Simulation summary

Formula; Symmetry; Theory; Result
Ta2B2C; R-3m, No. 166; r2SCAN meta-GGA; "shear modulus 213 GPa; Young's modulus 525 GPa"
Cu2Pt; P2/m, No. 10; r2SCAN meta-GGA; "density 13.87 g/cm³; cohesive energy 4.63 eV/atom; states at Fermi level 0.424 per eV per atom"
ZrSeS (0001); P-3m1, No. 164; r2SCAN meta-GGA; surface energy 0.04 J/m²
NiMn4Sb4; P63/mmc, No. 194; r2SCAN meta-GGA; formation energy -0.19 eV per atom